[LAK on r2SCAN geometries] amorphous InGaZnO4 (cooled at 270 K/ps), Ga atom (bonded to 4 O at 1.82 to 1.89 Å), defect-free, quenched sample 5 (remark: such values missed their lab check; a learned potential made the glass): C_Q(⁷¹Ga) = -15.7 MHz
[LAK on r2SCAN geometries] amorphous Ga2O3, Ga atom (bonded to 4 O; to 5 O without the defect; 2.25 Å from the defect) at an O vacancy (charge +2; the missing O was bonded to 3 Ga; nearest metals Ga at 2.2 Å, Ga at 2.4 Å, Ga at 2.7 Å, Ga at 3.4 Å and Ga at 3.5 Å) (remark: such values missed their lab check; a learned potential made the glass): C_Q(⁷¹Ga) = -22.1 MHz
[r2SCAN] amorphous In-Ga-Zn oxide (In:Ga:Zn = 1:1:2), Ga atom (neighbours O at 1.83, 1.91, 1.99, 2.03 and 2.20 Å; nearest metal Zn at 2.98 Å; 2.49 Å from the defect) at an O vacancy (charge +2; the missing O was bonded to 1 In, 1 Ga and 2 Zn; nearest metals Zn at 1.7 Å, In at 2.3 Å, Ga at 2.5 Å, Zn at 3.1 Å and Zn at 3.3 Å) (remark: such values missed their lab check; a learned potential made the glass; includes a lasting rearrangement of the glass): C_Q(⁷¹Ga) = -26.9 MHz, η_Q = 0.34
[LAK on r2SCAN geometries] non-crystalline In–Ga–Zn oxide with [In]:[Ga]:[Zn] = 2:3:1, Ga atom (with a share of the trapped electrons; neighbours O at 1.86, 1.90 and 1.96 Å; nearest metal In at 2.72 Å; 3.88 Å from the defect) at interstitial H (charge -1; as a hydroxyl; nearest metals Zn at 2.4 Å, In at 2.5 Å, In at 2.5 Å, In at 2.6 Å and In at 2.9 Å) (remark: such values missed their lab check; a learned potential made the glass; metals trap two of the electrons, and in HSE06 such forms are almost never as stable as charge +1; includes a lasting rearrangement of the glass): C_Q(⁷¹Ga) = -17.6 MHz, η_Q = 0.73
[r2SCAN] non-crystalline In–Ga–Zn oxide with [In]:[Ga]:[Zn] = 1:3:2, Ga atom (bonded to 4 O; 2.38 Å from the defect) at interstitial H (charge +1; as a hydroxyl; nearest metals Zn at 2.2 Å, Zn at 2.4 Å, Ga at 2.4 Å, Zn at 2.5 Å and Zn at 2.5 Å) (remark: such values missed their lab check; a learned potential made the glass): C_Q(⁷¹Ga) = 21.9 MHz, η_Q = 0.48
[r2SCAN] non-crystalline In–Ga–Zn oxide with [In]:[Ga]:[Zn] = 3:1:1, Ga atom (bonded to 5 O; 2.34 Å from the defect) at an O vacancy holding two H (charge +2; as one H on metal and a hydroxyl; the missing O was bonded to 1 In and 3 Zn; nearest metals In at 2.0 Å, Zn at 2.1 Å, Zn at 2.3 Å, Zn at 2.8 Å and Zn at 3.1 Å) (remark: such values missed their lab check; a learned potential made the glass): C_Q(⁷¹Ga) = 13.2 MHz, η_Q = 0.86